Computed values

| Compound | System | Theory | Remark | Result |
|---|---|---|---|---|
| reaction of OH⁻(aq) with the low-k SiOCH model cluster Si(CH<sub>3</sub>)<sub>3</sub>-CH<sub>3</sub> that cleaves the Si–C bond | direct mechanism with no adduct intermediate, 3 additional explicit waters, etchant concentration 1 mol/L | PBE0-D3(BJ)/SMD//B3LYP-D4 | this method missed its lab check; B3LYP-D4 and ωB97M-V disagree, so the saddle may be misplaced | ΔG‡ at 25 °C (maximum rise in G from the reactants or any prior minimum) 182.9 kJ mol⁻¹; log10 of the reaction rate per bond in 1/s from the Eyring equation at 25 °C with 1 M etchant -19.3 |
| bare Ru(0001) | tetrakis(dimethylamido)hafnium adsorbed on a full inhibitor layer of acetylacetone (enol) (bound by Hacac → C5H7O2* + ½ H2; 2.5 per nm²), 1.57 nm² cell, gas at 10 Pa | transition-state theory on rev-vdW-DF2//r2SCAN+rVV10 | not checked against measurements; with estimated vibrations | log₁₀ of the equilibrium fractional surface coverage of the undissociated molecule at 250 °C, reactions excluded -8.1 |
| InGaZnO<sub>4</sub> in a low-density amorphous state at 5.53 g/cm³ | O atom (bonded to 3 In; 2.94 Å from the defect) at an O vacancy holding two H (charge 0; as two H on metals; the missing O was bonded to 3 In and 1 Ga; nearest metals Ga at 1.9 Å, In at 2.3 Å, In at 2.4 Å, In at 2.8 Å and In at 3.6 Å) | r2SCAN meta-GGA | not checked against measurements; a learned potential made the glass; includes a lasting rearrangement of the glass; with the core hole its sign may differ | initial-state O 1s binding energy relative to the average for oxygen in the defect-free film -0.24 eV; initial-state chemical shift of the O 1s XPS binding energy from the same atom's defect-free value 0.16 eV |
| amorphous SiO2 with 4.1 OH per nm² | tricarbonyl(trimethylenemethane)ruthenium adsorbed on a full inhibitor layer of butylphosphonic acid (bound by BuPO3H2 + OH* → PC4H10O3* + H2O; 3.4 per nm²), 1.45 nm² cell | transition-state theory on r2SCAN+rVV10 | not checked against measurements; one patch of a glass that a learned potential made; the slab has a lower form; with estimated vibrations | molecular desorption activation energy from the local Arrhenius slope at 250 °C 0.55 eV; log10 of the prefactor of molecular desorption in s⁻¹ at 250 °C 17.6; log10 of the rate constant for non-dissociative desorption in s⁻¹ at 150 °C 11.0; log10 of the rate constant for non-dissociative desorption in s⁻¹ at 250 °C 12.3 |